Calculated properties

LiSbTe2 [R-3m, no. 166], -2% biaxial strain in the (0001) plane by DFT-PBE => E_strain 5.109 meV/atom, ⟨σ_∥⟩ (tension positive) -1.458 GPa
bcc tungsten, -2% biaxial strain in the (001) plane by DFT-PBE (remark: doubtful) => E_strain 22.39 meV/atom